DFT results

crystal	space group	functional	remark	result
Fr3CuAg2Bi2	C2/m	r²SCAN+D4+SOC	doubtful: it includes the strain energy of another functional's geometry	ΔH<sub>f</sub> -0.20 eV/atom
LaMnRuP<sub>2</sub>	C2	hybrid DFT (HSE06)	-	theoretical band gap 0.00 eV